Computed values

Formula, Space group, System, Method, Remark, Result
wurtzite gallium mononitride, P63mc, "vacancy-Mg pair (V(N)–Mg(Ga)), μ_tot(q = +1) = 1 μB, μ_tot(q = 0) = 0 μB", DD-r2SCAN, "one charge is never the lowest (negative U); such barriers missed their lab check, and real ones can be far lower", "classical electron capture barrier at charge +1 from the configuration coordinate diagram 0.74 eV; Marcus-theory energy barrier to electron capture, initial charge +1 0.77 eV; hole capture barrier from Marcus theory (initial charge state 0) 0.00 eV"
"rearranged, initially bare monoclinic ZrO2(001) surface at an adsorbed HBr coverage of 5.6 nm⁻²", -, "reaction HBr(g) → HBr(surface, split or whole), surface area of 1.07 nm² per cell", HSE06//r2SCAN+rVV10, "not checked against measurements; a rebuilt layer, which a real surface needn't reach", mean differential reaction energy over the range from zero to this coverage -1.29 eV; mean energy change of the reaction on going from 2.8 nm⁻² to this coverage -0.83 eV
AlN(0001) with three F for every four top Al atoms, -, "ligand transfer F* + Hacac → acac* + HF, which hands acac to a top Al atom (originally bonded to 3 N and 3 F), surface area of 1.33 nm² per cell", RPBE//r2SCAN+rVV10, "r2SCAN+rVV10 missed its lab check on barriers; a bond has opened before the start, over an unknown barrier; other bonds change too; the barrier may be largely the molecule's release from another site; the polar slab has an unscreened field; the product has a lower form", "effective barrier including desorption, defined as the largest rise from any state to a later state 1.16 eV"
O-site N near the a-HfO2/a-In3GaZn2O8 interface, -, "2.6 Å deep in the a-In3GaZn2O8 layer measured from interface 1, bonded to 3 In and 1 Zn", TASK, one site in one model; a metastable level in HSE06; the glass itself may hold the carrier; includes a wider rearrangement of the stack; not converged with the cell's size; its depth differs with its charge; the same calculation in HSE06 missed its lab check, "trap energy E_T − E_V for the +4/+3 transition, with respect to the a-In3GaZn2O8 valence band 1.12 eV; trap energy E_T − E_V for the +3/+2 transition, with respect to the a-In3GaZn2O8 valence band 1.14 eV"
polar orthorhombic (Pca21) HfO2 with Se on 3.12% of the anion sites, -, "stress-free, Hf32O62Se2 cell, uniform polarization reversal through the tetragonal structure", r2SCAN+rVV10, not checked against measurements; the tetragonal structure is distorted, "switching barrier E_b 109.9 meV per formula unit; ΔE between final and initial polarization states, E_final − E_initial, with dopants kept on their original sites 0.0 meV per formula unit; spontaneous polarization P_s (half the switched charge along c) 61.5 μC/cm²"
intermediate in the gas-phase exchange of ligands between MoBr4 and BCl3 to give MoBr3Cl and BBrCl2, -, "triplet state, old and new bonds both present", r2SCAN-D4//ωB97X-D3(BJ), not checked against measurements, relative enthalpy at 298 K (vs. separated reactants) 17.4 kJ mol⁻¹
freestanding (001)-oriented monoclinic Hf0.5Zr0.5O2 (P21/c) thin film with a thickness of 6 cation layers, -, "Hf and Zr in alternate planes, 2×1 cell, bare, doped with 1 Mg for Hf and 1 O vacancy per 53 Å² cell, dopants in the second cation layer at the face with the lower vacuum level before doping", one-shot HSE06 on r2SCAN+rVV10 orbitals and geometries, not checked against measurements, Mg solution energy with rocksalt MgO as source and monoclinic HfO2 as sink 0.712 eV per Mg
gaseous Te(NHMe)(NEtMe)⁺, -, "doublet, cation of: (ethylmethylamido)(methylamido)tellurium", ωB97X-D3(BJ), the ion is at best metastable, vibrational zero-point energy 4.503 eV